layered hexagonal (held flat) GaN with Sc on 50% of the cation sites, with the dopants filling whole columns along c, stress-free, Ga24Sc24N48 cell by HSE06 on r²SCAN+rVV10 geometries (remark: not checked against measurements) → energy relative to the wurtzite phase 93.9 meV per formula unit